Calculations on bismuth at the selenium position (Bi$_{Se}$) (next to 1 Sn and 2 Ti) in monoclinic TiSnSe$_4$ (space group P2/m) (1 of 16 replaced) with PBE+D3(BJ) yield a substitution energy of 0.4 eV.
Calculations on chlorine at the oxygen position (Cl$_{O}$) (site 2 of 3) in trigonal MgZn$_5$O$_6$ (space group P31m) (1 of 18 replaced) with RPBE (remark: doubtful: it includes the strain energy of another functional's geometry) yield a substitution energy of 2.1 eV.
Calculations on arsenic at the phosphorus position (As$_{P}$) in tetragonal LiFeP (space group P4/nmm) (1 of 8 replaced) with PET-OMat-S (machine-learned potential) yield a substitution energy of 0.8 eV.
With PBE+D3, we obtain for Pb substituting for Bi (site 1 of 2) in Bi3Se4 (space group R-3m) (1 in 12) (remark: doubtful: it includes the strain energy of another functional's geometry) a substitution energy of -1.0 eV.